Simulation summary

Crystal & Symmetry & Case & Method & Remark & Result \\
\hline
trigonal TiSi$_{5}$C$_{6}$ & P3m1, No. 156 & - & PBEsol+DMFT & - & largest lasting moment of a d shell in the paramagnet 0.032 μB; largest instantaneous moment of a d shell 1.467 μB \\
tetragonal Mn$_{3}$Ge & I4/mmm, No. 139 & (100)-plane biaxial strain: +1%, cell clamped out of plane & PBEsol+DMFT & not the ground state & largest lasting moment of a d shell in the paramagnet 2.107 μB; largest instantaneous moment of a d shell 2.689 μB \\
WRu2Ni & P4/mmm & - & PBEsol+DMFT & - & largest lasting moment of a d shell in the paramagnet 0.099 μB; largest instantaneous moment of a d shell 1.528 μB; mass enhancement of the quasiparticles 1.212 \\
tetragonal TiZrGe & P4/nmm, No. 129 & - & PBEsol+DMFT & - & largest lasting moment of a d shell in the paramagnet 0.314 μB; largest instantaneous moment of a d shell 1.660 μB; mass enhancement of the quasiparticles 1.252 \\
orthorhombic Nb$_{3}$HfCN$_{3}$ & Amm2, No. 38 & - & PBEsol+DMFT & - & largest lasting moment of a d shell in the paramagnet 0.070 μB; largest instantaneous moment of a d shell 1.624 μB; mass enhancement of the quasiparticles 1.078 \\
tetragonal CuVAs & P4/nmm, No. 129 & - & PBEsol+DMFT & - & largest lasting moment of a d shell in the paramagnet 0.283 μB; largest instantaneous moment of a d shell 1.846 μB; mass enhancement of the quasiparticles 1.272 \\
tetragonal NiCoZrSi$_{2}$ & I-4m2, No. 119 & - & PBEsol+DMFT & - & largest lasting moment of a d shell in the paramagnet 0.389 μB; largest instantaneous moment of a d shell 1.379 μB; mass enhancement of the quasiparticles 1.476 \\
VMoN & P4/nmm & - & PBEsol+DMFT & - & largest lasting moment of a d shell in the paramagnet 0.206 μB; largest instantaneous moment of a d shell 1.759 μB; mass enhancement of the quasiparticles 1.256 \\
CrB & Cmcm & +3.6% shear strain between [100] and [010] & PBEsol+DMFT & - & largest lasting moment of a d shell in the paramagnet 0.233 μB; largest instantaneous moment of a d shell 1.871 μB; mass enhancement of the quasiparticles 1.264 \\
orthorhombic Ti$_{3}$C$_{2}$N & Immm, No. 71 & - & PBEsol+DMFT & - & largest lasting moment of a d shell in the paramagnet 0.061 μB; largest instantaneous moment of a d shell 1.479 μB; mass enhancement of the quasiparticles 1.100 \\
Zr2VAl3 & R-3m & +2.4% uniaxial strain along [0001], other dimensions held & PBEsol+DMFT & - & largest lasting moment of a d shell in the paramagnet 1.015 μB; largest instantaneous moment of a d shell 2.179 μB; mass enhancement of the quasiparticles 1.507 \\
Cs2KPdCl5F & Cm & on the lattice of Rb2KPdCl5F & PBEsol+DMFT & - & largest lasting moment of a d shell in the paramagnet 0.678 μB; largest instantaneous moment of a d shell 1.155 μB \\
B11 AuTi & P4/nmm, No. 129 & - & PBEsol+DMFT & - & largest lasting moment of a d shell in the paramagnet 0.095 μB; largest instantaneous moment of a d shell 1.659 μB; mass enhancement of the quasiparticles 1.155 \\
cubic CoFe$_{2}$Si & F-43m, No. 216 & using the Fe$_{2}$CoGe cell parameters & PBEsol+DMFT & - & largest lasting moment of a d shell in the paramagnet 2.506 μB; largest instantaneous moment of a d shell 2.724 μB \\
γ-TiAl & P4/mmm & +1.2% shear strain between [001] and [110] & PBEsol+DMFT & - & largest lasting moment of a d shell in the paramagnet 0.299 μB; largest instantaneous moment of a d shell 1.660 μB; mass enhancement of the quasiparticles 1.298 \\
MgNi2In & P63/mmc & - & PBEsol+DMFT & - & largest lasting moment of a d shell in the paramagnet 0.088 μB; largest instantaneous moment of a d shell 0.934 μB; mass enhancement of the quasiparticles 1.337 \\
orthorhombic Pd$_{2}$Ta & Cmcm, No. 63 & under biaxial strain of -0.8% in the (001) plane & PBEsol+DMFT & - & largest lasting moment of a d shell in the paramagnet 0.000 μB; largest instantaneous moment of a d shell 0.816 μB; mass enhancement of the quasiparticles 1.011 \\
Rb2PdF2I2 & Pmm2 & - & PBEsol+DMFT & - & largest lasting moment of a d shell in the paramagnet 0.000 μB; largest instantaneous moment of a d shell 0.817 μB \\
Mn2OsSi & Pmmm & +1.2% biaxial strain in the (100) plane & PBEsol+DMFT & - & largest lasting moment of a d shell in the paramagnet 2.630 μB; largest instantaneous moment of a d shell 2.991 μB \\
Ti4ZnInO2 & P-6m2 & +1.2% biaxial strain in the (10-10) plane & PBEsol+DMFT & - & largest lasting moment of a d shell in the paramagnet 0.249 μB; largest instantaneous moment of a d shell 1.644 μB; mass enhancement of the quasiparticles 1.298 \\
beta′-AlTiNi$_{2}$ & - & - & PBEsol+DMFT & - & largest lasting moment of a d shell in the paramagnet 0.111 μB; largest instantaneous moment of a d shell 1.605 μB; mass enhancement of the quasiparticles 1.290 \\
orthorhombic FeMn$_{2}$Si$_{3}$ & Cmmm, No. 65 & - & PBEsol+DMFT & - & largest lasting moment of a d shell in the paramagnet 1.400 μB; largest instantaneous moment of a d shell 2.276 μB \\
trigonal MnMgTeO$_{6}$ & P312, No. 149 & - & PBEsol+DMFT & not the ground state & largest lasting moment of a d shell in the paramagnet 2.946 μB; largest instantaneous moment of a d shell 3.147 μB \\
tetragonal NbHf$_{2}$Ge & P4/mmm, No. 123 & - & PBEsol+DMFT & - & largest lasting moment of a d shell in the paramagnet 0.150 μB; largest instantaneous moment of a d shell 1.719 μB; mass enhancement of the quasiparticles 1.052 \\